At the r²SCAN+rVV10 level, H2 adsorbed on amorphous Si3N4 with 4.3 NH2 and 4.3 NH per nm², carrying the product of N-H* + Mo(NtBu)2(NMe2)2 → N-Mo(NtBu)2(NMe2)* + HNMe2 (2.33 nm² of surface per supercell) (remark: one patch of a glass that a learned potential made; the slab has a lower form) shows a change in surface dipole moment per simulation cell upon adsorption (positive when its positive end faces outward) of -0.01 e Å, an adsorption-energy ZPE correction of 0.06 eV and a ΔS_ads^harm at 250 °C, 1 bar of -75 J/(mol K). At the RPBE ΔSCF on r²SCAN+rVV10 geometries level, a Cl atom (bonded to Si and Co of the surface; one of 2 alike) of reacted SiCl4 (split into Cl2Si (on Co) and 2 × Cl (on Co and Si)) on bare CoSi2(111) slab whose topmost trilayer is Si–Co–Si (areal coverage of 0.91 per square nanometer) (remark: not checked against measurements; other products may be lower) shows a BE(Cl 2p3/2) + Φ(adsorbate-free surface) − BE(Cl 2p3/2, Cl bonded to Si in SiCl4 gas) of -2.78 eV. At the HSE06-D3//r²SCAN+rVV10 level, acetylacetone (enol) adsorbed on 4H-SiC(0001), with one H on each top Si atom (molecularly adsorbed at 1.02 per nm²) (remark: not checked against measurements) shows an energy of adsorption, negative when adsorption is favorable of -0.51 eV. At the PBEsol + Boltzmann transport with a constant relaxation time level, Mg3Au intermetallic in P6_3cm (r2SCAN-relaxed structure) (remark: the same calculation in r2SCAN missed its lab check on Hall coefficients for a constant mean free path; a component's sign depends on the scattering that is assumed; may not be converged) shows a low-field Hall coefficient R0 for H ∥ a at T = 295 K of 1.53 ×10⁻¹⁰ m³/C, an ordinary weak-field Hall coefficient at 295 K with the field along the c axis (negative for electron-like carriers) of 0.335 ×10⁻¹⁰ m³/C and an ordinary Hall coefficient R0 in the weak-field limit at 295 K, averaged over directions (negative for electron-like carriers) of 1.13 ×10⁻¹⁰ m³/C. At the RPBE + harmonic transition-state theory on rescaled rev-vdW-DF2 geometries and vibrations level, C penetration into Mo(110) (C coverage 1.8 × 10¹⁴ cm⁻², on-surface → subsurface (to 2.15 Å depth), lowest-energy site for each) shows a lg(k/s⁻¹) at 200 °C of -5.0, a lg(k/s⁻¹) at 300 °C of -1.9 and a lg(k/s⁻¹) at 400 °C of 0.2. At the B2GP-PLYP-D3(BJ)//ωB97X-D3(BJ) level, the gas-phase dissociation GaMe(OSiH3) → GaMe + SiH3O (remark: not checked against measurements) shows an energy required to break the bond at T = 0 K of 3.27 eV. According to DFT (PBEsol), off-center Cl on Ru's site in Ru2Al3 in I4/mmm (remark: not checked against measurements) has an E_f − E_f,min for Cl sites, Ru-rich limit bounded by zero native defect formation energy of 3.49 eV, an E_f − E_f,min for Cl sites, Al-rich limit bounded by zero native defect formation energy of 0.00 eV and a defect formation energy relative to the lowest-energy Cl site, with chemical potentials halfway between their extremes of 1.67 eV. According to PBE0-D3(BJ), the gas-phase reaction GeH3(NiPr2) → GeH3 + NiPr2 (remark: not checked against measurements) has a DH_298 (bond dissociation enthalpy) of 272.8 kJ mol⁻¹ and a ΔrS(298 K, 1 bar) of 175 J/(mol K). According to ωB97M-V//ωB97X-D3(BJ), gaseous SiH2Cl2 (name: dichlorosilane (DCS)) has a cation energy change on optimisation from the neutral molecule's geometry of -0.35 eV. According to PBEsol (partly with r²SCAN force constants) + T-matrix and Boltzmann transport, Cd on Al's site in α-Al2O3 in R-3c (charge -1, no free-carrier scattering, 1e20 defects/cm³, averaged over directions) (remark: the same calculation in r2SCAN missed its lab check on dopants that give free carriers; the defect's scattering is probably a little low; may not be converged in the phonon mesh) has a LTC at 300 K with the defect modelled solely by changes in interatomic force constants of 31.1 W m⁻¹ K⁻¹. At the ωB97X-D3(BJ) level, an intermediate of the gas-phase ligand exchange Cu(iPr-amd) + BH3 → CuH + BH2N(C(CH3)(NCH(CH3)2))(CH(CH3)2) (singlet, with both the old and the new bonds; iPr-amd: N,N'-diisopropylacetamidinate) shows a r_B–N (bond formed during the reaction) of 1.56 angstrom and a MBO(B–N) for the bond formed during the reaction of 0.84. According to r2SCAN meta-GGA, an O atom (bonded to 1 In and 2 Zn; 3.52 Å from the defect) at interstitial H (charge -1; as a hydroxyl; nearest metals Zn at 2.2 Å, Zn at 2.3 Å, Ga at 2.4 Å, In at 2.7 Å and In at 3.0 Å) in InGaZnO4 in the amorphous phase (remark: such values missed their lab check; a learned potential made the glass; it may ionize in a larger cell; metals trap two of the electrons, and in HSE06 such forms are almost never as stable as charge +1; includes a lasting rearrangement of the glass) has a NQCC C_Q for ¹⁷O of 4.63 MHz and an asymmetry ηQ of the quadrupole coupling tensor of 0.38. According to r²SCAN ΔSCF on r²SCAN+rVV10 geometries, a Hf atom (in C12H14Hf; bonded to 10 C, and to 2 O of the surface) of the adsorbed product of the step O-H* + O-Hf(MeCp)2(OMe)* → (O)2Hf(MeCp)2* + MeOH (earlier: Hf(MeCp)2Me(OMe) binds at O-H and loses Me as CH4) on HfO2(-111) (monoclinic, hydroxylated, 2.3 terminal OH nm⁻² + 2.3 bridging OH nm⁻²) (areal coverage of 0.76 per square nanometer) (remark: its lab check passed, but had no case like this; the product may have lower forms; less sure for a transition metal in a compound) has a binding energy offset of the hafnium 4f7/2 photoemission peak from the substrate's own peak of -0.04 eV, a ΔBE_initial(Hf 4f7/2) vs. substrate peak of 0.15 eV and a Hf 4f7/2 XPS shift due to final-state effects, measured from the substrate's own peak of -0.19 eV. According to binary-encounter-Bethe (BEB) theory on Hartree-Fock orbitals with an ωB97M-V threshold, gaseous GaCl2Br (name: bromodichlorogallium) (remark: not checked against measurements) has a total electron impact ionisation cross-section at 12 eV of 0.0933 Å², a total electron impact ionisation cross-section at 15 eV of 1.46 Å², a total electron impact ionisation cross-section at 20 eV of 4.59 Å², a total electron impact ionisation cross-section at 30 eV of 8.50 Å², a total electron impact ionisation cross-section at 50 eV of 11.6 Å² and a total electron impact ionisation cross-section at 70 eV of 12.1 Å². At the PBEsol ΔSCF on r²SCAN+rVV10 geometries level, an N atom (in C12H31MoN4; bonded to 2 C and Mo) of reacted Mo(NtBu)2(NMe2)2 (turned into C12H31MoN4 (with H from the slab, on O)) on SiO2 (amorphous, 4.1 surface OH per nm²) (areal coverage of 0.34 per square nanometer) (remark: its lab check passed, but had no case like this; one small patch, and a learned potential made the glass; the surface is metastable, as it has a lower form; other products may be lower) shows a binding energy Eb of the nitrogen 1s level with respect to the vacuum level of the surface without adsorbates (calibrated to one measured line) of 403.21 eV. At the r²SCAN on r²SCAN+rVV10 geometries level, one H2O molecule in amorphous SiO2 with one OH group to six Si (modelled as Si36O75H6) (at one cell's bottleneck, in a ring of 7 Si and 7 O atoms, centred 2.25 Å from the nearest atom of the undisturbed glass, closest contact H to O 1.62 Å) (remark: not checked against measurements; the glass is a bond-switching model; a lower path may be missing) shows an overall permeation barrier along the optimal minimum-energy path (MEP) through the glass, referenced to the isolated gas species of 0.53 eV and an activation energy for diffusion, from the most stable site to the top of the easiest path through the glass of 1.19 eV. According to ωB97M-V/SMD//B3LYP-D4 with no outer waters, aqueous H2PO2⁻ (singlet; ligand, in any protonation state: hypophosphite) has a HOMO energy level (E_HOMO) of -9.719 eV, a LUMO energy (may be a diffuse state) of 1.410 eV, a ΔE_solv (continuum model) of -283.7 kJ mol⁻¹ and a dipole moment about the center of mass of 4.06 D. According to PBEsol on r²SCAN geometries, interstitial gold (Au_i) diffusion in TaSi2 (tantalum disilicide) in P6_222 (remark: not checked against measurements) has a diffusion barrier along [100] of 1.10 eV, a barrier to long-range 3D migration of 1.10 eV and a formation energy of the highest transition state for Au migration, referenced to bulk Au of 5.74 eV. At the ωB97M-V//r²SCAN+rVV10 level, the reaction Mo(CO)6 → Mo(CO)5* + CO on Si0.5Ge0.5(100)-(2×1), with one H on each dimer atom (1.22 nm² cell) (remark: r2SCAN+rVV10 missed its lab check on barriers; one random arrangement of the alloy) shows a transition-state energy relative to the adsorbed state of 1.36 eV and a transition-state level, with the zero of energy at the separated reactants of 0.84 eV. According to r2SCAN meta-GGA, a Zn atom (neighbours O at 1.95, 1.99, 2.03 and 2.11 Å; nearest metal Zn at 2.89 Å; 2.04 Å from the defect) at an O vacancy (charge +2; the missing O was bonded to 1 In and 4 Zn; nearest metals Zn at 2.0 Å, Zn at 2.0 Å, In at 2.3 Å, Zn at 2.8 Å and Zn at 2.9 Å) in amorphous InZnO_x (In/Zn = 1/3) (remark: not checked against measurements; a learned potential made the glass; without the cell's charged background, about 0.2 eV higher per unit of positive charge; with the core hole its sign may differ) has an initial-state contribution to the Zn 1s binding energy shift from the average over Zn atoms in the defect-free film of 0.48 eV and an initial-state contribution to the Zn 1s binding energy shift, referenced to the same atom with no defect present of 0.78 eV. At the r²SCAN+rVV10 level, Pca2₁ Hf0.5Zr0.5O2 with 6.25% Mn on cation sites, compensated by vacancies on 3.12% of O sites (σ = 0, one Hf15Zr15Mn2O62 SQS supercell, coherent polarization reversal with polar/spacer layer exchange) (remark: not checked against measurements) shows a polarization switching barrier of 60.4 meV per formula unit, an E_reversed − E_initial (dopants fixed in place) of 38.8 meV per formula unit and a switched charge density along c divided by two (Ps) of 48.3 μC/cm². At the B3LYP-D4/C-PCM level, the second transition state in the aqueous cleavage of the Ga-O bond of Ga(OH)2(H2O)-OGa(OH)2(H2O) (a cluster model of Ga2O3) by HF with H3O⁺ (3 further explicit waters, etchant at 1 mol/L, its parts already together, a path on which the metal first binds the new group; at this point: Ga-O breaks and H transfer) shows an internuclear distance of the scissile Ga–O bond to the leaving group of 2.977 angstrom and a magnitude of the imaginary vibrational frequency of 69 cm-1. According to r²SCAN + Landauer transport, interstitial F at the Σ9(221)[1-10] STGB in CsCl-type NiAl (areal solute density 1.35 atoms/nm²) (remark: this method missed its lab check on pure metals' clean boundaries; a lower structure may exist; may not be converged) has a solute-induced increase in specific grain boundary resistance of 0.12 fΩ m², a RA product of 1.23 fΩ m², a R̄ of 56.6 % and an area-normalized Landauer conductance of 0.4601 ×10¹⁵ S/m². According to PBE0-D3(BJ)/SMD//B3LYP-D4, the aqueous cleavage of the Si-O bond of Si(CH3)(OH)2-OSiH3 (a cluster model of a low-k organosilicate) by water (3 further explicit waters, in pure water, associative path) (remark: this method missed its lab check) has a reactant-complex free energy at 25 °C, referenced to the free reactants of 6.0 kJ mol⁻¹, a Gibbs energy of the addition intermediate at 25 °C measured from the isolated reactants of 102.9 kJ mol⁻¹ and a Gibbs energy ΔG of the post-reactive complex relative to the reactants at infinite separation (25 °C) of 19.8 kJ mol⁻¹. At the RPBE on rescaled r²SCAN geometries level, a free-standing 0.96 nm diameter [100] nanowire of TiN in Fm-3m (32 atoms per repeat, as Ti16N16) (remark: its moments gain little, and may vanish with more k-points) shows a largest local magnetic moment on any atom of 0.20 μ_B, a lowest signed atom-resolved magnetic moment (positive along the largest moment) of -0.01 μ_B and a sum of local magnetic moments per 32-atom cell of 1.08 μ_B. According to ωB97M-V//ωB97X-D3(BJ), the gas-phase dissociative electron attachment e⁻ + Sn(hmds)2 → Sn(hmds) + hmds⁻ (hmds: bis(trimethylsilyl)amido) (remark: not checked against measurements) has a thermodynamic threshold energy at 0 K of 0.79 eV. At the a collision-limit estimate on r²SCAN-D4//PBE0-D3(BJ) level, the gas-phase reaction W(NtBu)2Et2 → W(NtBu)2Et + Et (remark: not checked against measurements) shows a log10 k∞ (s⁻¹), upper bound, 200 °C of -12.1, a log10 k∞ (s⁻¹), upper bound, 300 °C of -6.4 and a log10 k∞ (s⁻¹), upper bound, 400 °C of -2.4. According to rev-vdW-DF2, an isolated Ir atom on Ru(0001) precovered with 1 ML of fcc-site H (remark: the same calculation in r2SCAN+rVV10 missed its lab check on metal adatoms; the adatom is metastable, as it's lower once it enters or rearranges the surface) has an adatom adsorption energy, E_ads = E(slab+atom) − E(slab) − E(atom) of -4.957 eV. According to DFT (PBEsol), La/Na-substituted SrTiO3 in the perovskite structure (1 Sr-site La and 1 Sr-site Na per 8 f.u.) (lowest-energy config. found, stress = 0, SG C2, pseudocubic a ≤ b ≤ c) (remark: the same calculation in r2SCAN+rVV10 missed its lab check; functionals disagree on whether it's polar; the cell is polar, so this may be a frozen ferroelectric's response; omits the quantum motion that keeps real SrTiO3 non-polar) has a soft-mode frequency along the a axis of 33 cm-1, a soft TO mode frequency for E ∥ b of 33 cm-1, a soft-mode frequency along the c axis of 33 cm-1, a soft-mode dielectric strength normalised to the sum over all polar phonons (E ∥ a) of 0.20, a soft-mode dielectric strength normalised to the sum over all polar phonons (E ∥ b) of 0.20 and a Δε_soft/ε_ion along c of 0.65. According to r²SCAN+rVV10, the reaction P-O + NH3 → P-NH2 + H-O of one molecule with one P-O bond in glassy phosphosilicate network of composition Si32P4O74 with 0.125 P atoms per Si (initial structure without the molecule, one site selected for a low TS, d(P–O) = 1.58 Å, ∠P–O–P = 132°, neighbors: 4 O (attacked P), 2 P (leaving O)) (remark: the glass is a bond-switching model) has an atoms-in-molecules (AIM) charge on the P undergoing attack of 3.76 e and a QTAIM charge of the leaving O atom of -1.55 e. At the r2SCAN meta-GGA level, an In atom (bonded to 6 O; 3.66 Å from the defect) at an O vacancy (charge +2; the missing O was bonded to 3 In; nearest metals In at 2.5 Å, In at 2.7 Å, In at 2.8 Å, In at 2.9 Å and In at 3.6 Å) in In2O3 in the amorphous phase (remark: not checked against measurements; a learned potential made the glass; without the cell's charged background, about 0.2 eV higher per unit of positive charge; with the core hole its sign may differ) shows an initial-state contribution to the In 1s binding energy shift from the average over In atoms in the defect-free film of -0.09 eV and an initial-state contribution to the In 1s binding energy shift, referenced to the same atom with no defect present of 0.00 eV. At the ωB97M-V//ωB97X-D3(BJ) level, the gas-phase dissociation Rh(OMe)⁺ (rearranged) → Rh + OCH3⁺ (rearranged) (remark: not checked against measurements; a ground state's spin is unsure; an atom's spin-orbit lowering may be too small) shows a dissociation energy at 0 K of 2.83 eV.